{"formula": "K2AgIrBr6", "sg": "R-3", "xc": "r2SCAN+rVV10", "principal component of the electric field gradient at the iridium site [×10²¹ V/m²]": -2.19, "η of the EFG at Ir": 0.00, "Ir quadrupolar coupling magnitude [MHz]": 43.3, "highest ν_NQR(Ir) [MHz]": 21.6}
{"formula": "Rh5IrAl6", "sg": "Cmmm", "case": "193Ir Mössbauer spectroscopy", "xc": "DFT-r2SCAN", "electric quadrupole splitting at the iridium nucleus [mm/s]": -0.19}
{"formula": "copper aluminum disulfide (101) [I-42d] on top of zinc germanium phosphide (101) [I-42d], fit 2", "xc": "r2SCAN+rVV10", "interface dipole [eV]": 0.24}
{"formula": "V6FeRu5", "sg": "Immm", "xc": "r2SCAN with spin–orbit coupling", "magnetocrystalline anisotropy constant [MJ/m³]": 0.073, "magnetocrystalline anisotropy energy [meV per magnetic atom]": 0.010}
{"formula": "NiAu", "sg": "P4/nmm", "xc": "DFT-r2SCAN", "Au quadrupolar coupling magnitude [MHz]": 30.8, "highest ν_NQR(Au) [MHz]": 15.4}
{"formula": "Y6AuIn5", "sg": "Cmmm", "xc": "DFT-r2SCAN", "principal component of the electric field gradient at the gold site [×10²¹ V/m²]": 2.12, "η of the EFG at Au": 0.91, "Au quadrupolar coupling magnitude [MHz]": 28.1, "highest ν_NQR(Au) [MHz]": 15.8}
{"formula": "cesium lead chloride (100) [Pm-3m] with a Ti3AlC(100) [Pm-3m] overlayer", "xc": "r2SCAN+rVV10 with HSE06 band edges", "remark": "this method failed a lab check: a barrier's change between two metals on one substrate", "n-type SBH [eV]": 0.08}
{"formula": "MnAuBr4", "sg": "P-1", "xc": "DFT-HSE06", "maximum absolute local magnetic moment on Mn (atomic-sphere integration) [μ_B]": 4.43, "maximum absolute local magnetic moment on Au (atomic-sphere integration) [μ_B]": 0.34, "maximum absolute local magnetic moment on Br (atomic-sphere integration) [μ_B]": 0.12}
{"formula": "Ti3Ir2Sn3", "sg": "P-62m", "xc": "DFT-r2SCAN", "Ir quadrupolar coupling magnitude [MHz]": 3.67, "highest ν_NQR(Ir) [MHz]": 1.92}
{"formula": "Cu2HgMnS4", "sg": "I-42m", "xc": "DFT-r2SCAN", "Hg quadrupolar coupling magnitude [MHz]": 19.0, "highest ν_NQR(Hg) [MHz]": 9.50}
{"formula": "Ho(CH3ON)2(HCO2)3", "sg": "C2", "xc": "DFT-r2SCAN", "root-mean-square displacement of N along one axis at 0 K [Å]": 0.082, "root-mean-square displacement of H along one axis at 0 K [Å]": 0.158, "root-mean-square displacement of Ho along one axis at 0 K [Å]": 0.034, "root-mean-square displacement of C along one axis at 0 K [Å]": 0.070, "root-mean-square displacement of O along one axis at 0 K [Å]": 0.072}
{"formula": "BiFe2InO6", "sg": "R3", "xc": "r2SCAN+U", "u_rms,∥c(Bi, 298 K) [Å]": 0.075, "rms thermal displacement of Bi atoms normal to the c axis at 298 K [Å]": 0.078, "u_rms,∥c(Fe, 298 K) [Å]": 0.071, "rms thermal displacement of Fe atoms normal to the c axis at 298 K [Å]": 0.068, "u_rms,∥c(In, 298 K) [Å]": 0.072, "rms thermal displacement of In atoms normal to the c axis at 298 K [Å]": 0.066}
{"formula": "Ca2BiGaO6", "sg": "P21/c", "case": "holes", "xc": "HSE06 with spin–orbit coupling", "maximum power factor divided by relaxation time at 300 K [×10¹⁰ W/(m K² s)]": 24, "maximum power factor divided by relaxation time at 600 K [×10¹⁰ W/(m K² s)]": 29, "maximum power factor divided by relaxation time at 900 K [×10¹⁰ W/(m K² s)]": 27}
{"formula": "V5Cr4Ir", "sg": "P4/mmm", "xc": "DFT-r2SCAN", "principal component of the electric field gradient at the iridium site [×10²¹ V/m²]": -11.1, "η of the EFG at Ir": 0.00, "Ir quadrupolar coupling magnitude [MHz]": 219, "highest ν_NQR(Ir) [MHz]": 109}
{"formula": "Cs2AuI6Br", "sg": "I4/mmm", "xc": "r2SCAN+rVV10", "Au quadrupolar coupling magnitude [MHz]": 152, "highest ν_NQR(Au) [MHz]": 75.9}
{"formula": "NiCr3(SO4)6", "sg": "R3", "case": "at 300 K", "xc": "r2SCAN+U", "lattice thermal conductivity [W/m·K]": 1.6, "monoisotopic lattice thermal conductivity [W/m·K]": 1.6, "lattice thermal conductivity at a crystallite size of 100 nm [W/m·K]": 1.4, "lattice component of thermal diffusivity [mm²/s]": 0.73, "heat-capacity-weighted anharmonic phonon linewidth as a percentage of frequency": 2.5}
{"formula": "MnIrGa", "sg": "Pnma", "xc": "DFT-r2SCAN", "Ir quadrupolar coupling magnitude [MHz]": 234, "highest ν_NQR(Ir) [MHz]": 122}
{"formula": "V2MoCo9", "sg": "P4/mmm", "xc": "r2SCAN with spin–orbit coupling", "orbital magnetic moment of molybdenum with spins along c [μ_B]": 0.003, "orbital magnetic moment of molybdenum with spins along the a axis [μ_B]": -0.001}
{"formula": "Ag2Ta4O11", "sg": "R-3c", "case": "p-type transport", "xc": "r2SCAN with spin–orbit coupling", "remark": "The holes are so heavy that they may hop rather than move in bands, which the calculation assumes", "maximum power factor divided by relaxation time at 300 K [×10¹⁰ W/(m K² s)]": 10, "maximum power factor divided by relaxation time at 600 K [×10¹⁰ W/(m K² s)]": 12}
{"formula": "wurtz-kesterite Li2ZnSnSe4", "xc": "r2SCAN with spin–orbit coupling", "thermopower S (undoped, best-conducting direction, 900 K) [μV K⁻¹]": -715, "thermopower S at 900 K (undoped, direction of second-highest electrical conductivity) [μV K⁻¹]": -287, "zero-doping Seebeck coefficient at 900 K in the third most conductive principal direction [μV K⁻¹]": 317}
{"formula": "YV4Fe8", "sg": "I4/mmm", "xc": "r2SCAN with spin–orbit coupling", "orbital magnetic moment of yttrium with spins along c [μ_B]": -0.009}
{"formula": "Fe2CoIr5", "sg": "I4/mmm", "xc": "r2SCAN with spin–orbit coupling", "orbital magnetic moment of cobalt with spins along c [μ_B]": 0.070, "orbital magnetic moment of cobalt with spins along the a axis [μ_B]": 0.061}
{"formula": "CaLaBi", "sg": "I4/mmm", "xc": "r2SCAN+rVV10", "η of the EFG at La": 0.00}
{"formula": "monolayer Bi2Se3 on Cd(10-10)", "xc": "r2SCAN+rVV10 with HSE06 band edges", "remark": "this method failed a lab check: a barrier's change between two contacts, against spectra", "n-type SBH [eV]": -0.943}
{"formula": "Hf3Ir5B2", "sg": "P4/mbm", "xc": "DFT-r2SCAN", "η of the EFG at B": 0.07}
{"formula": "Au2S", "sg": "Pn-3m", "case": "conduction electrons", "xc": "HSE06 with spin–orbit coupling", "Seebeck coefficient S at T = 600 K and doping concentration 1e+21 cm⁻³ [μV K⁻¹]": -68}
{"formula": "perovskite KMgF3", "case": "K self-interstitial, in the growth that favours it most", "xc": "r2SCAN with HSE06 band edges", "remark": "further charges may be stable", "defect formation energy at mid-gap [eV]": 1.92}
{"formula": "nickel bromide (0001) [R-3m]/lead sulfide (111) [Fm-3m] heterostructure", "xc": "r2SCAN+rVV10 with HSE06 band edges", "remark": "this method missed its lab check", "Ec(NiBr2) - Ec(PbS) [eV]": 0.62}
{"formula": "LaFe2Si2", "sg": "I4/mmm", "xc": "r2SCAN with spin–orbit coupling", "orbital moment μL of Fe with magnetisation parallel to [1 −1 0] [μ_B]": 0.068, "orbital moment μL of Fe with magnetisation parallel to [110] [μ_B]": 0.059}
{"formula": "Ba2Pd2In", "sg": "C2/c", "xc": "DFT-r2SCAN", "a*": 4}
{"formula": "Cs4Au2Te", "sg": "I-42d", "xc": "DFT-r2SCAN", "Au quadrupolar coupling magnitude [MHz]": 23.6, "highest ν_NQR(Au) [MHz]": 13.2}
{"formula": "CeHf3O8", "sg": "P-1", "case": "Al-for-Hf substitution, site 2i at 0.23 0.71 0.99, in the growth that favours it most", "xc": "r2SCAN with HSE06 band edges", "remark": "further charges may be stable", "charge-state -1 formation energy (EF at the VB maximum) [eV]": 3.34}